Formula; Symmetry; Case; Theory; Result
2H-TaSe2; P63/mmc; -; r2SCAN meta-GGA; density of states within about 0.2 eV of the Fermi level 0.781 states/eV per atom
orthorhombic cesium lead tribromide; Pnma; -1.5% biaxial strain parallel to (010); HSE06@PBE; calculated smallest direct gap 3.744 eV